Calculated properties

1. In8AlGaP2As8 [Pm]: PET-OMat-S (machine-learned potential) formation energy from the elements -0.25 eV/atom
2. SnCSi22 [P1, triclinic]: MACE-MPA-0 (machine-learned potential) formation energy from the elements 0.08 eV/atom
3. NiSn [Pnma]: r2SCAN+rVV10 formation energy from the elements -0.18 eV/atom [measured: NiSn (phase not stated): formation enthalpy -62.7 kJ/mol (298 K)]
4. Zn8S4Se3Te [Pm]: r2SCAN+D4 formation energy from the elements -0.87 eV/atom
5. Y2Al3In3N8 [Cmm2, orthorhombic]: PBE formation energy from the elements -0.72 eV/atom
6. β-SnF2 [P212121]: PBEsol formation energy from the elements -2.26 eV/atom [measured: SnF2 (monoclinic, C2/c): formation enthalpy -2.24 eV/atom]
7. hexagonal MoSi2: PBEsol formation energy from the elements -0.57 eV/atom [measured: MoSi2 (I4/mmm): formation enthalpy -31.48 kcal/mol (298 K)]
8. TiMoTe4 [C2/m], sheet, 1 layer: PET-MAD-S 1.6 (machine-learned potential) (remark: doubtful: it includes the strain energy of another functional's geometry) formation energy from the elements -0.48 eV/atom
9. Ti4Ta2MoWSi8 [Amm2, orthorhombic]: PET-MAD-S 1.6 (machine-learned potential) formation energy from the elements -0.33 eV/atom
10. K2AgBi [Cmcm]: revTPSS (remark: doubtful: it includes the strain energy of another functional's geometry) formation energy from the elements -0.26 eV/atom
11. Cd2MgZnTe4 [I-4, tetragonal]: PET-MAD-S 1.6+D3(BJ) (machine-learned potential) formation energy from the elements -0.68 eV/atom
12. epsilon-TaN [P-62m, hexagonal]: PBEsol formation energy from the elements -1.39 eV/atom [measured: TaN (hexagonal): formation enthalpy -251 kJ/mol, or -1.3 eV/atom (298 K)]
13. Ge2SnSiO8 [P1]: MACE-MPA-0 (machine-learned potential) formation energy from the elements -2.01 eV/atom
14. Al3In2Ga3N8 [P-4, tetragonal]: MACE-MPA-0 (machine-learned potential) formation energy from the elements -0.69 eV/atom
15. Ti8V2C3N3 [P3m1, trigonal]: PBEsol (remark: doubtful: it includes the strain energy of another functional's geometry) formation energy from the elements -1.04 eV/atom
16. HfSSe [P3m1]: r2SCAN+rVV10 (remark: doubtful: it includes the strain energy of another functional's geometry) formation energy from the elements -1.71 eV/atom
17. CaLaCu4Ge4 [C2/m, monoclinic]: optB88-vdW (remark: doubtful: it includes the strain energy of another functional's geometry) formation energy from the elements -0.43 eV/atom
18. Sc2InN3 [Immm, orthorhombic]: LDA (remark: doubtful: it includes the strain energy of another functional's geometry) formation energy from the elements -1.57 eV/atom
19. Li2MnFeAs2O8 [Pmc21, orthorhombic]: r²SCAN (remark: not the ground state) formation energy from the elements -1.75 eV/atom
20. SnPtS4 [C2/m]: LDA (remark: doubtful: it includes the strain energy of another functional's geometry) formation energy from the elements -0.53 eV/atom
21. Al2TaNbO8 [Cm]: r2SCAN+rVV10 formation energy from the elements -2.94 eV/atom
22. HfO2 [P42/nmc, tetragonal]: RPBE (remark: doubtful: it includes the strain energy of another functional's geometry) formation energy from the elements -3.30 eV/atom [measured: HfO2 (phase not stated): formation enthalpy -271 kcal/mol, or -3.92 eV/atom (298 K)]
23. FeCo8Se4S4 [I4/mmm, tetragonal]: PBE (remark: doubtful: it includes the strain energy of another functional's geometry) formation energy from the elements -0.32 eV/atom
24. Ga6PN5 [P31m, trigonal]: PBEsol formation energy from the elements -0.45 eV/atom
25. Ta2Nb2CN3 [C2/m]: PBE (remark: doubtful: it includes the strain energy of another functional's geometry) formation energy from the elements -1.05 eV/atom
26. CdZnSiO4 [I212121]: MACE-MPA-0+D3(BJ) (machine-learned potential) formation energy from the elements -2.08 eV/atom
27. Ga2Al2Sb3As [Pm]: r²SCAN (remark: doubtful: it includes the strain energy of another functional's geometry) formation energy from the elements -0.29 eV/atom
28. HfTaSe4 [P2/m, monoclinic]: vdW-DF-cx formation energy from the elements -1.07 eV/atom
29. alpha-TiCl3 [R-3]: PET-OMat-S (machine-learned potential) (remark: doubtful: it includes the strain energy of another functional's geometry) formation energy from the elements -1.79 eV/atom [measured: formation enthalpy -172.5 kcal/mol (BiI3 type, 298 K)]
30. Ba2ZrTiO6 [P4/mmm, tetragonal]: PBEsol formation energy from the elements -3.33 eV/atom
31. GaAl3As3Sb [Cm, monoclinic]: PBEsol (remark: doubtful: it includes the strain energy of another functional's geometry) formation energy from the elements -0.32 eV/atom
32. NaKCl2 [Cmcm, orthorhombic]: r²SCAN formation energy from the elements -1.98 eV/atom